Calculated properties

elementary step CH₂CO* + * → CHCO* + H* on Ru(10-11) by r2SCAN+rVV10//rev-vdW-DF2 (remark: not checked against measurements) -> reaction energy (each species adsorbed separately) -0.34 eV